{"formula": "AlAs", "xc": "HSE06+BSE", "refractive index at 589 nm including excitonic effects": 3.411, "measured": "refractive index 3.2 (zincblende, 298 K)"}
{"formula": "tetragonal SrClI", "sg": "P4/nmm, tetragonal", "xc": "G0W0+BSE", "refractive index at 589 nm including excitonic effects": 2.018}